Calculated properties

r²SCAN predicts that CsCuPdF5 in Imma has a Cu–F nearest-neighbor distance of 1.93 Å, a Pd–F nearest-neighbor distance of 1.97 Å and a Cs–F nearest-neighbor distance of 2.92 Å.

r²SCAN predicts that CuZnSb2 in Amm2 has a Cu–Zn nearest-neighbor distance of 2.55 Å, a Cu–Sb nearest-neighbor distance of 2.67 Å and a Zn–Sb nearest-neighbor distance of 2.68 Å.

r²SCAN gives CS₂Sc₄Se in P2/m a Sc–C nearest-neighbor distance of 2.32 Å, a Sc–S nearest-neighbor distance of 2.53 Å and a Sc–Se nearest-neighbor distance of 2.64 Å.

r²SCAN gives AgGaZn₄ in F4̄3m a first-neighbor distance r(Zn–Zn) of 2.54 Å, an Ag–Zn nearest-neighbor distance of 2.98 Å and a Zn–Ga nearest-neighbor distance of 2.98 Å.

r²SCAN+rVV10 gives Au₂Cs₂S₄Sn in Fddd an Au–S nearest-neighbor distance of 2.31 Å, a Sn–S nearest-neighbor distance of 2.43 Å and a Cs–S nearest-neighbor distance of 3.52 Å.

r²SCAN gives In₄Lu₅Pd₂ in Pbam a Lu–Pd nearest-neighbor distance of 2.78 Å, a Pd–In nearest-neighbor distance of 2.90 Å and a Lu–In nearest-neighbor distance of 3.15 Å.

r²SCAN gives GaMn₃Rh₄ in I4/mmm a Mn–Rh nearest-neighbor distance of 2.60 Å and a Rh–Ga nearest-neighbor distance of 2.60 Å.

r²SCAN gives BiSc₆Se₅ in C2/m a Sc–Se nearest-neighbor distance of 2.65 Å and a Bi–Sc nearest-neighbor distance of 2.91 Å.

r²SCAN predicts that NiRbS₄U in P2₁/m has a Ni–S nearest-neighbor distance of 2.17 Å, a U–S nearest-neighbor distance of 2.59 Å and a Rb–S nearest-neighbor distance of 3.29 Å.

r²SCAN predicts that Br₃Cl₂NSc₄ in C2/m has a Sc–N nearest-neighbor distance of 2.14 Å, a Sc–Cl nearest-neighbor distance of 2.55 Å and a Sc–Br nearest-neighbor distance of 2.71 Å.

r²SCAN+rVV10 predicts that Cs₂Se₃V in Cmcm has a V–Se nearest-neighbor distance of 2.30 Å and a Cs–Se nearest-neighbor distance of 3.57 Å.

r²SCAN predicts that CuNi₃Se₈ in C2/m has a Ni–Se nearest-neighbor distance of 2.38 Å and a Cu–Se nearest-neighbor distance of 2.39 Å.

r²SCAN gives Rh₆Sc₅Ta in Cmmm a Ta–Rh nearest-neighbor distance of 2.71 Å and a Sc–Rh nearest-neighbor distance of 2.74 Å.

r²SCAN gives GaInMgSn in F4̄3m a Ga–Sn nearest-neighbor distance of 3.12 Å and a Mg–In nearest-neighbor distance of 3.12 Å.

r²SCAN gives Zr4AuIn3 in P4/mmm a Zr–Au nearest-neighbor distance of 2.97 Å, a first-neighbor distance r(In–In) of 3.14 Å and a Zr–In nearest-neighbor distance of 3.14 Å.

r²SCAN+rVV10 predicts that C20H10O2 in C2/c has a C–H nearest-neighbor distance of 1.08 Å, a first-neighbor distance r(C–C) of 1.37 Å and a C–O nearest-neighbor distance of 1.38 Å.

r²SCAN predicts that Al₂Fe₂IrPtTi₂ in P4̄m2 has a Ti–Fe nearest-neighbor distance of 2.59 Å, a Ti–Ir nearest-neighbor distance of 2.59 Å, a Fe–Al nearest-neighbor distance of 2.60 Å and a Pt–Al nearest-neighbor distance of 2.61 Å.

r²SCAN predicts that B₂HoNi₂ in C2/c has a first-neighbor distance r(B–B) of 1.75 Å, a Ni–B nearest-neighbor distance of 2.01 Å and a Ho–B nearest-neighbor distance of 2.68 Å.

r²SCAN gives ThPt in Cmcm a Th–Pt nearest-neighbor distance of 3.00 Å.

r²SCAN predicts that Li₄O₈Pt₃ in R3̄m has a Li–O nearest-neighbor distance of 1.91 Å and a Pt–O nearest-neighbor distance of 2.01 Å.

r²SCAN gives terbium ruthenate pyrochlore a Ru–O nearest-neighbor distance of 2.00 Å and a Tb–O nearest-neighbor distance of 2.20 Å.

r²SCAN+U predicts that Ba₄FeO₁₂Re₂ in C2/m has a Re–O nearest-neighbor distance of 1.81 Å, a Fe–O nearest-neighbor distance of 2.06 Å and a Ba–O nearest-neighbor distance of 2.81 Å.

r²SCAN+U gives K₂O₆TaU in Fm3̄m a Ta–O nearest-neighbor distance of 1.99 Å, a U–O nearest-neighbor distance of 2.16 Å and a K–O nearest-neighbor distance of 2.94 Å.

r²SCAN predicts that LaCr2C2 in I4/mmm has a Cr–C nearest-neighbor distance of 2.03 Å and a La–C nearest-neighbor distance of 2.97 Å.